First-principles data

GGA-PBE gives the (101) surface of SrNi2Ge2 (space group I4/mmm, no. 139) (11.5-Å-thick slab) (remark: doubtful: it includes the strain energy of another functional's geometry) a γ_surf of 0.97 J/m².

PBE+rVV10L gives the (001) surface of rocksalt hafnium nitride (4.5-Å-thick slab) (remark: doubtful: it includes the strain energy of another functional's geometry) a γ_surf of 1.84 J/m².

EAM (force field) predicts that the (010) surface of CoFe (space group Cmme, no. 67) (4.0-Å-thick slab) has a γ_surf of 1.77 J/m².

MACE-MPA-0+D3(BJ) (machine-learned potential) gives the (010) surface of Al4As3Sb (space group Cm, no. 8) (8.2-Å-thick slab) a γ_surf of 0.81 J/m².

GGA-PBE gives the (10-10) surface of Mg2PtSi (space group P63/mmc) (11.0 Å film) (remark: doubtful: it includes the strain energy of another functional's geometry) a γ_surf of 1.36 J/m².

GGA-PBE gives the (110) surface of calcium sulfate (CaSO4) (space group F-43m, no. 216) (6.0-Å-thick slab) a γ_surf of 0.18 J/m².

GGA-PBEsol gives the (110) surface of YScN2 (space group P4/mmm) (9.5 Å film) (remark: doubtful: it includes the strain energy of another functional's geometry) a γ_surf of 1.06 J/m².

WC gives the (110) surface of chalcopyrite copper indium sulfide (5.9-Å-thick slab) a γ_surf of 0.55 J/m².

GGA-PBE predicts that the (010) surface of Li2CrO3 (space group Cc, no. 9) (12.7-Å-thick slab) has a γ_surf of 0.75 J/m².

GGA-PBEsol predicts that the (101) surface of PtMn (space group P4/mmm, no. 123) (8.9-Å-thick slab) (remark: not the ground state) has a γ_surf of 1.70 J/m².

GGA-PBE gives the (11-20) surface of TiTaC2 (space group R-3m) (6.2 Å film) (remark: doubtful: it includes the strain energy of another functional's geometry) a γ_surf of 3.57 J/m².

EAM (force field) gives the (11-20) surface of NiFe (space group R-3m, no. 166) (6.2-Å-thick slab) a γ_surf of 1.89 J/m².